Within DFT-LDA, a neutral V_Sn center (site 2 of 8) in Sn8Si7C [P1] (relative to the pure elements, supercell of 32 atoms) (remark: doubtful: it includes the strain energy of another functional's geometry) is found to have an energy of formation of 1.7 eV.
A neutral V_Cd center (site 1 of 6) in ordered CdSe0.5Te0.5 [Pmm2] (relative to the pure elements, supercell of 24 atoms) was studied in DFT-LDA, where its energy of formation equals 3.2 eV.
A neutral B_i center in Ba2Pd6BSb [C2/m] (relative to the pure elements, supercell of 30 atoms) was studied in GGA-PBEsol, where its energy of formation equals 0.7 eV.
A neutral Cs interstitial in CsMg4SbBi2 [P4/mmm] (32-atom cell, from the pure elements) was studied in vdW-DF-C09 (remark: doubtful: it includes the strain energy of another functional's geometry), where its energy of formation equals 1.8 eV.